Simulation summary

## pristine (100) surface of TiN, reaction Et2S → C4H9S* + H* (by C-H scission, on the surface's metal atoms; Et2S = diethyl sulfide), 1.16 nm² surface unit cell
optB88-vdW//r2SCAN+rVV10 results
remark: not checked against measurements
reaction energy (from the separated reactants to the adsorbed products): -0.48 eV

## step in which adsorbed HCOOH and adsorbed Cl react to give adsorbed HCOO and adsorbed HCl on Ru(0001)
RPBE//rev-vdW-DF2 results
remark: not checked against measurements
reaction energy (each species adsorbed separately): 0.93 eV